When gaseous SiF3(OSiH3) (name: trifluoro(siloxy)silane) is calculated with binary-encounter-Bethe (BEB) theory on G0W0 levels//ωB97X-D3(BJ) (remark: not checked against measurements), the total ionization cross section at an incident electron energy of 15 eV is 0.353 Å², the total ionization cross section at an incident electron energy of 20 eV is 2.02 Å², the total ionization cross section at an incident electron energy of 30 eV is 5.52 Å², the total ionization cross section at an incident electron energy of 50 eV is 8.95 Å², the total ionization cross section at an incident electron energy of 70 eV is 10.2 Å² and the total ionization cross section at an incident electron energy of 100 eV is 10.5 Å². We ran binary-encounter-Bethe (BEB) theory on G0W0 levels//ωB97X-D3(BJ) on gaseous GeF2Cl2 (name: dichlorodifluorogermane) (remark: not checked against measurements) and found that its total ionization cross section at an incident electron energy of 15 eV is 0.538 Å², its total ionization cross section at an incident electron energy of 20 eV is 2.71 Å², its total ionization cross section at an incident electron energy of 30 eV is 6.31 Å², its total ionization cross section at an incident electron energy of 50 eV is 9.66 Å², its total ionization cross section at an incident electron energy of 70 eV is 10.6 Å² and its total ionization cross section at an incident electron energy of 100 eV is 10.7 Å².